an As dangling bond (backed by one Al, one Ga and one In) near the interface of Al2O3 on As-terminated In0.5Ga0.5As(001), 1.0 Å into the In0.5Ga0.5As from interface 2, the lower As-terminated (001) face of In0.5Ga0.5As against Al2O3, total charge 0, reaction: As-H + HCl → As-Cl + H2
functional: r2SCAN
remark: one path at one site in one model; an end point may not be fully relaxed; not checked against measurements
relative energy of the initial configuration (zero: neutral passivated defect alone + gaseous HCl): 1.36 eV
reaction energy for infinitely separated reactants and products: 0.21 eV

otherwise clean Si(001)-2×1, strained by +1.5% in its plane, reaction SiH2* → SiH* + H* (decomposition of an adsorbed fragment; the group's H moves to a surface Si atom that is two bonds from its site) bridging the two atoms of one dimer (Si and Si), 2.44 nm² cell
functional: transition-state theory on r2SCAN+rVV10
remark: this method missed its lab check on barriers; the path was followed in a higher electronic state
base-10 logarithm of the barrier-crossing rate constant in s⁻¹ at 400 °C: 5.2
base-10 logarithm of the barrier-crossing rate constant in s⁻¹ at 600 °C: 7.0
base-10 logarithm of the barrier-crossing rate constant in s⁻¹ at 800 °C: 8.1
base-10 logarithm of the barrier-crossing rate constant in s⁻¹ at 1000 °C: 8.9

Sb monomer at an A step (square microfacet) on Ir(111)
functional: PBEsol
relative energy of the lower-edge step site (terrace = 0): -1.098 eV

monoclinic ZrO2 (P21/c), Pt on Zr's site, charge +2, spin 1, about C1 symmetry
functional: PBEsol on HSE06 geometries
remark: a lower, rearranged state exists
integrated spin density summed over all O sites: 1.42 electrons
integrated spin density summed over all Pt sites: 0.59 electrons
integrated spin density summed over all Zr sites: 0.00 electrons